Calculated properties

- Si(100)-(2×1):Cl with one Cl on each dimer atom, etch step (*Si)2SiCl2 → the surface without it + SiCl2(g) (SiCl2 leaving; once the site has reacted with 1 Cl2), 1.18 nm² surface cell: RPBE//r²SCAN+rVV10 (remark: r2SCAN+rVV10 missed its lab check on desorption; includes the strain of a crowded layer) reaction energy with the separated products as the final state -0.36 eV, desorption energy (E_des) of the gas-phase product -0.27 eV
- bare Ru(0001) surface, reaction Ru(chd)(CO)3 → Ru(chd)(CO)3* (between the inhibitors; Ru(chd)(CO)3 = tricarbonyl(1,3-cyclohexadiene)ruthenium) at a full inhibitor layer of ethanol (bound by EtOH → C2H5O* + ½ H2; 5.7 per nm²), less one molecule per cell,, 1.57 nm² supercell: rev-vdW-DF2//r²SCAN+rVV10 (remark: not checked against measurements; other bonds change too) E(adsorbed products) − E(separated reactants) -2.15 eV
- the reaction SiH2* → SiH* + H* on Si-terminated PtSi(011) (axes b < a < c): RPBE//rev-vdW-DF2 (remark: not checked against measurements) surface reaction energy ΔE, each adsorbate in its own cell -0.40 eV
- dissociation of cyclo[CCH2CH2CHCHCHCH2CH]* into cyclo[CCH2CHCHCHCHCH2CH]* and H* on the Al-terminated (001) slab of θ-CuAl2: RPBE//rev-vdW-DF2 (remark: not checked against measurements) surface reaction energy ΔE, each adsorbate in its own cell 0.42 eV
- *IrH(PF3)4 → *Ir(PF3)4 + *H over Ir(111): optB88-vdW//rev-vdW-DF2 (remark: this method puts whole depositions too far uphill) surface reaction energy ΔE, each adsorbate in its own cell -0.82 eV
- Ta(CH3)(a) → Ta(CH2)(a) + H(a) on the Al-terminated (110) face of Al3Ta: RPBE//rev-vdW-DF2 (remark: this method puts whole depositions too far uphill) surface reaction energy ΔE, each adsorbate in its own cell 0.49 eV
- hydroxylated m-ZrO2(-111) surface (4.5 bridging OH/nm²), reaction [C2H3O2]* + MoO2Cl2 → Cl* + [C2H3O2]MoO2Cl* at a full inhibitor layer of acetic acid (bound by AcOH + OH* → C2H3O2* + H2O; 4.5 per nm²), less one molecule per cell,, 1.33 nm² supercell: r²SCAN+rVV10 (remark: not checked against measurements; in the adsorbed product the ligand only bridges to the surface) E(adsorbed products) − E(separated reactants) -0.67 eV
- glassy phosphosilicate network of composition Si32P4O74 with 0.125 P atoms per Si, reaction Si-O + HF → Si-F + H-O of one molecule with one Si-O bond, attack on the Si of an SiO4 unit at one 1.63 Å bond chosen for a low saddle point, leaving O shared by 2 Si with a bridging angle of 127°: r²SCAN on r²SCAN+rVV10 geometries (remark: the same calculation in r2SCAN+rVV10 missed its lab check on reaction energies; the glass is a bond-switching model) reaction energy ΔE referenced to the isolated molecule and the bare glass, negative if favorable -0.38 eV
- amorphous HfO2 with 6.7 OH per nm², reaction OH* + CF3COOH → O2CCF3* + H2O, 1.19 nm² cell: optB88-vdW//r²SCAN+rVV10 (remark: not checked against measurements; one patch of a glass that a learned potential made) E(adsorbed products) − E(separated reactants) -1.58 eV, overall reaction energy, separated reactants to separated products -0.88 eV, product desorption energy 0.70 eV
- SiCl3I(a) → SiCl2I(a) + Cl(a) on the Si-terminated (10-12) face of TaSi2: optB88-vdW//rev-vdW-DF2 (remark: not checked against measurements) surface reaction energy ΔE, each adsorbate in its own cell -1.19 eV
- amorphous-phase Si3N4, reaction Si-N + NH3 → Si-NH2 + H-N of one molecule with one Si-N bond, lowest of all such bonds tested: r²SCAN+rVV10 (remark: this method missed its lab check on reaction energies; a learned potential made the glass; the attacked bond doesn't fully break) reaction energy ΔE referenced to the isolated molecule and the bare glass, negative if favorable -0.29 eV
- *BF2 → *BF + *F over Rh(111): RPBE//rev-vdW-DF2 (remark: not checked against measurements) surface reaction energy ΔE, each adsorbate in its own cell 0.64 eV